Task: estimate the PBEsol, harmonic result for Ba3PtSb2 (barium platinum antimonide) (Pnma) (element: Sb).
Answer: lowest non-acoustic phonon frequency at Γ using the PBEsol functional (negative values denote imaginary modes) 31 cm-1, PBEsol maximum zone-center phonon frequency without the nonanalytic term 141 cm-1, lowest phonon frequency at cell-doubling q-points (PBEsol, negative if imaginary) 19 cm-1, most negative imaginary-mode wavenumber calculated with the PBEsol functional (0 if none) 0 cm-1, maximum phonon frequency (PBEsol) 143 cm-1 and average phonon frequency (PBEsol) 84 cm-1

Task: estimate the DFT (r2SCAN) result for Zn5Se4S (R3m).
Answer: lattice contribution to the thermal conductivity at 300 K, maximized over direction (Boltzmann equation, r2SCAN functional) 15.72 W/(m K)

Task: estimate the DFT (r2SCAN) result for PdPt2Sb2 (palladium platinum antimonide) (R-3m).
Answer: atomic volume 20 Å³ per atom

Q: What does DFT (r2SCAN) give for Mg3Ga2Se6 (magnesium gallium selenide) (C2) (temperature: 300)?
A: The lattice contribution to the thermal conductivity at 300 K, maximized over direction (Boltzmann equation, r2SCAN functional) is 7.61 W/(m K), the κL (avg., isotopically pure, 300 K, r2SCAN-BTE) is 6.72 W/(m K), the proportion of heat-carrying phonon scattering due to four-phonon interactions in an r2SCAN BTE calculation at 300 K is 8.0 %, the phonon mean-free-path at a normalised accumulated thermal conductivity of 0.5 at 300 K (Peierls–Boltzmann equation, r²SCAN) is 90.7 nm, the κph,a (300 K, r2SCAN BTE) is 5.79 W/(m K) and the r2SCAN lattice thermal conductivity κL in the b direction at 300 K from the phonon Boltzmann equation is 6.36 W/(m K).

Task: estimate the r2SCAN+U result for Ni2Ge3O8 (C2/m).
Answer: volumetric mass density 5.79 g/cm³ and formation energy with respect to competing phases 78 meV atom⁻¹

Q: What does r2SCAN+rVV10 give for NaCs2SbCl6 double perovskite (Fm-3m)?
A: The E_form is -1.9 eV/atom.

Task: estimate the DFT (r2SCAN) result for NbWB2 (niobium tungsten boride) (Amm2).
Answer: volumetric mass density 11.44 g/cm³, formation energy with respect to competing phases -11 meV atom⁻¹, E_coh per atom 7.31 eV/atom and DOS at the Fermi level 0.36 per eV per atom

Task: estimate the DFT (r2SCAN) result for HfMoP (hafnium molybdenum phosphide) (P4/nmm).
Answer: bulk modulus B 157 GPa